Simulation summary

Calculations on the point defect Se_O in wurtzite zinc oxide in P6_3mc (+1 charge state, S = 1/2, symmetry close to C1) with HSE yield a summed spin population Σρ(O) of 0.36 electrons, a summed spin population Σρ(Se) of 0.53 electrons and a summed spin population Σρ(Zn) of 0.11 electrons. Calculations on the point defect V_Si in alpha-quartz silica in P3_221 (-3 charge state, S = 1/2, symmetry close to C1) with DD-PBE0 on HSE06 geometries (remark: HSE06, which gave the structure, may spread the hole too far) yield a summed spin population Σρ(O) of 0.99 electrons and a summed spin population Σρ(Si) of 0.01 electrons. With PBEsol on HSE06 geometries, we obtain for Ti on Zr's site in monoclinic ZrO2 in P21/c (charge -2, spin 1, about C1 symmetry) a summed spin population Σρ(O) of 0.33 electrons, a summed spin population Σρ(Ti) of 1.30 electrons and a summed spin population Σρ(Zr) of 0.37 electrons.